Simulation summary

Formula & Space group & System & Theory & Lowest static phonon frequency in the supercell at 1000 K (SCPH, r2SCAN-corrected potential) [1/cm] & Static frequency of the softest cell-doubling mode at 1000 K (SCPH, r2SCAN-corrected potential) [1/cm] & Static ω(Γ) of the lowest optical branch at T = 1000 K (SCPH, ML potential corrected to r2SCAN) [1/cm] & Anharmonicity score σ^A with quantum zero-point fluctuations at 1000 K from SCPH using an r2SCAN-corrected machine-learned potential & Volume at 1000 K from SCPH with an r2SCAN-corrected machine-learned potential [Å³/atom] & SCPH lattice vibrational free energy at 1000 K (r2SCAN-corrected machine-learned force field) [meV/atom] \\
\hline
Nd3YAl4O12 & R-3c & temperature: 1000 & self-consistent phonons (a learned potential corrected by r²SCAN, on DFT's structure as the potential relaxed it when warm) & 53 & 71 & 53 & 0.33 & 10.82 & -182.8 \\